formula	symmetry	system	method	remark	surface energy [J/m²]
Y2Pt2In3	C2/m	(0 0 1) facet, 20.3 Å thick film	LDA	doubtful: it includes the strain energy of another functional's geometry	1.3
In5As2Sb3	C2/m	(1 1 0) facet, 7.8 Å thick film	LDA	doubtful: it includes the strain energy of another functional's geometry	0.5
LaCoAl	Pbcm	(1 0 0) facet, 16.7 Å thick film	PBEsol	-	0.8
WC-type ZrSe	-	(11-20) facet, 15.9 Å thick film	PBEsol	-	1.7
Lu2Zr2O7	C2/m	(1 1 0) facet, 16.3 Å thick film	r2SCAN	-	1.3
HfTiCu3	P4/nmm	(1 0 0) facet, 9.5 Å thick film	LDA	doubtful: it includes the strain energy of another functional's geometry	2.7
Sc4PtNi2Au	R-3m	(10-10) facet, 5.3 Å thick film	HSE06	doubtful: it includes the strain energy of another functional's geometry	1.4
MgTi2Ga2	P4/mbm	(1 0 0) facet, 10.4 Å thick film	SevenNet-0 (machine-learned potential)	-	1.6
MoCoGa	F-43m	(1 1 0) facet, 11.8 Å thick film	MACE-MPA-0 (machine-learned potential)	-	2.0
MgIrZn	I4mm	(110) surface, 17.8 Å film	PET-OMAD-S (machine-learned potential)	-	1.5
W4B3	C2/m	(1 1 0) facet, 11.8 Å thick film	PET-OMat-S (machine-learned potential)	-	3.5
La6AlSb2	P-62m	(10-10) facet, 22.0 Å thick film	r²SCAN+D3(BJ)	-	1.0
TiCoAl	Cmcm	(0 0 1) facet, 10.0 Å thick film	HSE06	doubtful: it includes the strain energy of another functional's geometry	2.3
silver selenide	Pnma	(0 1 0) facet, 9.6 Å thick film	rVV10	doubtful: it includes the strain energy of another functional's geometry	0.4
TiPd3	I4/mmm	(1 0 0) facet, 7.7 Å thick film	PBEsol	-	2.2
Sc2InN	Cmcm	(001) surface, 4.5 Å film	PBEsol	-	1.2